LAK predicts that As2 Mg1 Sn1 (space group Ima2) (remark: doubtful: it includes the strain energy of another functional's geometry) has a formation energy of 0.07 eV per atom.
SevenNet-l3i5 (machine-learned potential) gives Ge1 Mg4 N8 Si1 Sn2 (space group P1) a formation energy of -0.59 eV per atom.
BLYP gives Ge1 Si1 Ti1 V1 (space group Pmm2) a formation energy of -0.12 eV per atom.
PET-OMat-S (machine-learned potential) predicts that TaReMoP3 (space group Amm2) has a formation energy of -0.59 eV per atom.
SevenNet-0 (machine-learned potential) predicts that Bi1 Ca2 Nb1 O6 (space group Pmm2) has a formation energy of -2.35 eV per atom.
SCAN gives F2 In2 Mg1 N2 (space group F-43m) (remark: doubtful: it includes the strain energy of another functional's geometry) a formation energy of -1.10 eV per atom.
rVV10 gives O6 Pb2 Ti1 Zr1 (space group P4/mmm) (remark: doubtful: it includes the strain energy of another functional's geometry) a formation energy of -2.59 eV per atom.
PBE predicts that Li2 Nb1 O7 Sr1 Ta1 (space group Cmmm) (remark: doubtful: it includes the strain energy of another functional's geometry) has a formation energy of -2.74 eV per atom.
r2SCAN gives ordered MgS$_{0.6}$Se$_{0.4}$ (space group R3m) (remark: doubtful: it includes the strain energy of another functional's geometry) a formation energy of -1.57 eV per atom.
SevenNet-l3i5 (machine-learned potential) gives Ag4 C1 S1 Sr1 (space group P-6m2) a formation energy of 0.41 eV per atom.
MS2 predicts that O4 Si1 Ti1 (space group Cmmm) (remark: doubtful: it includes the strain energy of another functional's geometry) has a formation energy of -2.81 eV per atom.
PBE gives In1 Li1 O6 Sn2 (space group Pmm2) (remark: doubtful: it includes the strain energy of another functional's geometry) a formation energy of -1.35 eV per atom.
PBEsol predicts that Hf1 Nb2 O8 Zr1 (space group Pmm2) has a formation energy of -3.02 eV per atom.
PET-OMat-S (machine-learned potential) predicts that N6 Ta1 W5 (space group Cm) has a formation energy of -0.38 eV per atom.
optB88-vdW gives Ba3 Pb1 S4 (space group Pm-3m) a formation energy of -1.98 eV per atom.
MACE-MPA-0 (machine-learned potential) predicts that Cl2 Cr1 N2 V1 (space group P-6m2) (remark: not the ground state; doubtful: it includes the strain energy of another functional's geometry) has a formation energy of -0.33 eV per atom.